Simulation summary

theta-aluminum oxide (C2/m), Sb interstitial migration, path: the lowest for long-range travel along one line, charge -1 by HSE06 (remark: not checked against measurements) => ΔP_min, lowest principal value of the transition-state elastic dipole tensor less the orientational average of the ground-state one (P > 0 for expansion) -3.9 eV, intermediate principal value of the saddle-point elastic dipole tensor relative to the orientation-averaged ground state (positive = expansive) 4.2 eV, highest principal value of the activation elastic dipole tensor (saddle point minus orientation-averaged ground state, positive for expansion) 13.9 eV